Computed values

Ta2Si (101) (I4/mcm)/MgO (100) (Fm-3m) interface by r2SCAN+rVV10 with HSE06 band edges (remark: this method failed a lab check: a barrier's change between two metals on one substrate) => Schottky barrier Φ_n 2.32 eV, Schottky barrier Φ_p 4.37 eV